First-principles data

compound; symmetry; case; functional; remark; result
Cs2SnBr3I3; Fmm2; sheared by +1.5% between the [001] and [010] axes; MS2; doubtful; hole conductivity effective mass (directional harmonic mean) 0.741 m_e
Pb2BiTaO6; Amm2; sheared by +2.25% between the [001] and [100] axes; DFT (PBEsol); -; "hole conductivity effective mass (directional harmonic mean) 0.600 m_e; strain energy -0.157 meV/atom; τ -0.095 GPa"